Computed values

formula, space group, case, functional, remark, result
Sr2Pd4Si3, I-4m2, -, PET-OMat-S (machine-learned potential), -, lowest q = 0 optical phonon frequency ν_opt (minus sign if imaginary) 58.67 1/cm
WOBr2I2, P1, -, HSE06, -, calculated direct band gap 0.866 eV
Cs2KCoC6N6, Fm-3m, -, PBEsol, -, lowest q = 0 optical phonon frequency ν_opt (minus sign if imaginary) -83.03 1/cm
CsTl2TaSe4, I-42m, -, PBEsol, -, atomic volume 33 A^3/atom
Zn2Si, Fm-3m, -, HSE06, -, calculated bandgap energy 0.0 eV
Fe3Ir, P4/mmm, -, PET-OMat-S (machine-learned potential), -, atomic volume 13 A^3/atom
AgGa3AsPSe2, P2, P2 order, PBEsol, doubtful: the gap is so narrow that the bands may be inverted, directionally averaged hole effective mass (harmonic mean) 0.088 m0
Pb2Zn5S7, R3m, -, r2SCAN+rVV10, doubtful, directionally averaged hole effective mass (harmonic mean) 0.553 m0